crystal  case  functional  result
the first transition state in the aqueous oxidation of the Si-H bond of Si(OH)-H on an edge of a ten-atom cage cut from silicon and capped with H, as on a (100) face (a cluster model of silicon) by peracetic acid with HF  3 further explicit waters, etchant at 1 mol/L, its parts already together, multistep oxidation; at this point: Si-O forms and 2 H transfers  B3LYP-D4/C-PCM  d(Si–H) for the bond to the leaving group 1.480 Å; abs(ν_imag) 410 1/cm; interatomic distance r(Si-O) for the developing bond 2.231 Å; angle of the bond being formed to the leaving-group bond 79 °
transition state in the aqueous oxidation of the Si-H bond of SiH(SiH3)2-H (a cluster model of silicon) by H2O2  no further explicit waters, etchant at 1 mol/L, one-step oxidation; at this point: Si-O forms, H-O forms, Si-H breaks and O-O breaks  B3LYP-D4/C-PCM  d(Si–H) for the bond to the leaving group 1.524 Å; abs(ν_imag) 462 1/cm; interatomic distance r(Si-O) for the developing bond 2.029 Å; angle of the bond being formed to the leaving-group bond 62 °
second intermediate in the aqueous cleavage of the Si-H bond of SiH2(NH2)-H (a cluster model of hydrogen-rich nitride or polysilazane) by HF  3 further explicit waters, etchant at 1 mol/L, associative path; at this point: adduct  B3LYP-D4/C-PCM  d(Si–H) for the bond to the leaving group 1.510 Å
the first intermediate in the aqueous cleavage of the Si-H bond of SiF3-H by HF2⁻ with NH4⁺  3 further explicit waters, etchant at 1 mol/L, its parts already together, associative path; at this point: adduct  B3LYP-D4/C-PCM  d(Si–H) for the bond to the leaving group 1.472 Å; interatomic distance between Si and O in the new bond 1.723 Å; bond angle between the newly attached and departing groups 126 °